Y4InGaO (space group Pm); SevenNet-l3i5 (machine-learned potential); energy of mixing from Y4In2O and Y4Ga2O in the P21/m structure: 9.435 meV/atom